Calculated properties

DFT (PBEsol) run on Ge7Si3 in R3m, -1% uniaxial strain along [11-20] (remark: doubtful: the gap is so narrow that the bands may be inverted) finished: hole mass (harmonic mean over directions) = 0.070 m_e
r2SCAN+D3(BJ) run on trigonal Sn2SSe3 in P-3m1 finished: hole mass (harmonic mean over directions) = 0.583 m_e
AM05 run on Mg2TiGeO6 in R3 finished: hole mass (harmonic mean over directions) = 1.610 m_e
DFT (PBEsol) run on monoclinic VNbO5 in Cm, -1.2% biaxial strain in the (001) plane (remark: doubtful) finished: hole mass (harmonic mean over directions) = 2.082 m_e